First-principles data

## CaRh<sub>2</sub>P<sub>2</sub> (P3<sub>2</sub>21, #154)
r²SCAN results
energy of formation: -1.1 eV/atom

## Ti<sub>8</sub>PtAu<sub>3</sub> (P4/mmm, #123)
r²SCAN results
nearest neighbours (Ti–Pt): 2.72 Å
nearest neighbours (Ti–Ti): 2.79 Å
nearest neighbours (Ti–Au): 2.83 Å

## Li<sub>2</sub>PdH<sub>5</sub> (Cmcm, #63)
r²SCAN results
nearest neighbours (Pd–H): 1.62 Å
nearest neighbours (Li–H): 1.90 Å

## Y<sub>4</sub>Au<sub>3</sub>Zn (Pmm2, #25)
r²SCAN results
plasma frequency: 2.81 eV
rms Fermi velocity: 2.89 ×10⁵ m/s
resistivity times mean free path: 20.7 ×10⁻¹⁶ Ω m²
lowest plasma frequency: 2.26 eV
highest plasma frequency: 3.49 eV
resistivity times mean free path along best axis: 13.9 ×10⁻¹⁶ Ω m²

## Y<sub>2</sub>AgSi<sub>3</sub> (Fmmm, #69)
r²SCAN results
mean Bader charge (Y): 1.66 e
mean Bader charge (Ag): -1.07 e
mean Bader charge (Si): -0.75 e

## Ba<sub>2</sub>Pd<sub>6</sub>BSb (R-3m, #166)
r²SCAN results
electrons per atom (filled shells, Sb 5s): 1.6
band centre from the Fermi level (filled shells, Sb 5s): -9.89 eV
electrons per atom (filled shells, Sb 5p): 4.0
band centre from the Fermi level (filled shells, Sb 5p): -3.07 eV

## Y<sub>2</sub>ScN<sub>3</sub> (Immm, #71)
r²SCAN results
electron mass (along b): 0.23 m_e
electron mass (along a): 0.24 m_e
electron mass (along c): 0.25 m_e

## Mg<sub>30</sub>NiMnO<sub>32</sub> (P4/mmm, #123)
r2SCAN+U shifted to the HSE06 gap results
refractive index at long wavelengths: 1.71
electronic permittivity: 2.91
refractive index at 589 nm: 1.72
birefringence at long wavelengths: 0.019
birefringence at 589 nm: 0.026
Abbe number: 56